{"compound": "product surface of O-H* + MoCl5 → O-MoCl4* + HCl on methylated amorphous SiO2 (a model for SiOCH with 2.8 Si-CH3 and 1.4 OH per square nanometer)", "system": "H2 adsorbed, 1.45 nm² cell, gas at 10 Pa", "method": "transition-state theory on rev-vdW-DF2//r2SCAN+rVV10", "remark": "not checked against measurements; one patch of a glass that a learned potential made; the reference surface relaxed to a lower form; the slab may have a lower form", "base-10 logarithm of the equilibrium fractional coverage of the intact adsorbate at 250 °C, without reactions": -7.1}